Computed values

DFT (r2SCAN) run on LiBaTiNbO6 [F-43m] finished: density = 5.080 g/cm³, mean distance to the nearest neighbour = 2.141 Å, lattice constant a = 7.928 Å, mean distance from the Li site to its 12 nearest neighbours = 2.803 Å
DFT (r2SCAN) run on AgThCuS3 [Cmcm], on the lattice of KThCuS3 (remark: without LO-TO splitting) finished: highest zone-center phonon = 310 cm-1
PET-MAD-S 1.6 (machine-learned potential) run on TaNbP2 [Imm2] finished: formation energy = -1.06 eV/atom
DFT-LDA run on alpha-tin [Fd-3m] finished: bulk modulus = 46 GPa [expt.: bulk modulus = 42.6 GPa (α (diamond cubic))]
DFT (PBEsol) run on LaYRu6Si4 [Pmmm], -1% biaxial strain in the (010) plane finished: lattice constant a = 3.585 Å, lattice constant b = 5.597 Å, lattice constant c = 9.485 Å, density = 8.260 g/cm³, mean distance to the nearest neighbour = 2.524 Å, shortest distance from Si to its first shell of neighbours = 2.387 Å
DFT (PBEsol) run on AuBiCr2O6 [Pmm2] finished: density = 8.334 g/cm³, mean distance to the nearest neighbour = 1.924 Å, lattice constant a = 3.396 Å, lattice constant b = 7.405 Å, lattice constant c = 4.800 Å, mean distance from the Cr site to its 5 nearest neighbours = 1.869 Å
DFT (PBE) run on Al3Ti2 [R-3m] finished: elastic constant C44 = 66.65 GPa, Poisson's ratio (Hill average) = 0.261, longitudinal speed of sound in a polycrystal = 6.926 km/s, transverse speed of sound in a polycrystal = 3.938 km/s, elastic Debye temperature = 507.5 K
PBE0@PBE run on Tl2TeCl6 [Fm-3m], +2% uniaxial strain along [001] finished: theoretical band gap = 3.66 eV